Simulation summary

When orthorhombic CuTlCsF6 in Imma is calculated with r²SCAN, the volume is 18 Å³/atom.
We ran r²SCAN+U on triclinic CoCu2F6 in P-1 and found that its volume is 12 Å³/atom.
When monoclinic PuTl2KBr6 in P21/c is calculated with r²SCAN+U, the volume is 37 Å³/atom.
When Sc6ZnIn5 in Cmmm is calculated with r²SCAN, the volume is 22 Å³/atom.
When triclinic InRbBr6 in P1 is calculated with r²SCAN+rVV10, the volume is 36 Å³/atom.
We ran r²SCAN+rVV10 on La4AuPTe2 in P2/m and found that its volume is 31 Å³/atom.
When monoclinic Au2PdBa2 in C2/m is calculated with r²SCAN, the volume is 30 Å³/atom.
When tetragonal AlPdCaSi2 in I-4m2 is calculated with r²SCAN, the volume is 18 Å³/atom.
When monoclinic MoAmSr2O6 in P21/c is calculated with r²SCAN+U, the volume is 14 Å³/atom.
When monoclinic Ag2Cl2F in Cc is calculated with r²SCAN, the volume is 20 Å³/atom.
We ran r²SCAN+U on monoclinic HgNpP2O8 in C2/m and found that its volume is 16 Å³/atom.
We ran r²SCAN+rVV10 on monoclinic K6AtCl5 in C2/m and found that its volume is 33 Å³/atom.
When tetragonal MoCoO4Cl in P4/nmm is calculated with r²SCAN+U+rVV10, the volume is 17 Å³/atom.
When cubic Ag3Pd in Pm-3m is calculated with r²SCAN, the volume is 17 Å³/atom.
We ran r²SCAN+rVV10 on (HCl)2(Br2) in P-1 and found that its volume is 23 Å³/atom.
We ran r²SCAN on PdSbO4 in Pnc2 and found that its volume is 11 Å³/atom.
When orthorhombic Ag2Fe2Y5 in Cmce is calculated with r²SCAN, the volume is 24 Å³/atom.
We ran r²SCAN on Cu2BSe3 in Cmc21 and found that its volume is 18 Å³/atom.
We ran r²SCAN on WPt8 in I4/mmm and found that its volume is 15 Å³/atom.
We ran r²SCAN on tetragonal FeW2 in I4/mcm and found that its volume is 14 Å³/atom.
We ran r²SCAN+U on monoclinic Ni3Se4O10Cl2 in C2/m and found that its volume is 15 Å³/atom.
We ran r²SCAN on monoclinic TbYO4 in Cm and found that its volume is 13 Å³/atom.
When tetragonal IrNiCo2 in I-4m2 is calculated with r²SCAN, the volume is 12 Å³/atom.
When hexagonal MoTiP in P-62m is calculated with r²SCAN, the volume is 14 Å³/atom.
We ran r²SCAN+rVV10 on monoclinic FrHBr2 in C2/c and found that its volume is 39 Å³/atom.
When tetragonal GaZnCu4TiSc in P4/mmm is calculated with r²SCAN, the volume is 14 Å³/atom.
We ran r²SCAN on Hf4AuC2S in P-6m2 and found that its volume is 16 Å³/atom.
We ran r²SCAN+rVV10 on tetragonal AuK5O2Se in P4/mmm and found that its volume is 28 Å³/atom.
When Ba2SrCaO4 in P2/m is calculated with r²SCAN, the volume is 18 Å³/atom.
We ran r²SCAN+rVV10 on monoclinic Rb3SiPo3 in C2/m and found that its volume is 43 Å³/atom.
When monoclinic ordered La2AsTe0.5Se0.5 in P2/m is calculated with r²SCAN+rVV10, the volume is 30 Å³/atom.
We ran r²SCAN on monoclinic CuSeO4 in C2/c and found that its volume is 14 Å³/atom.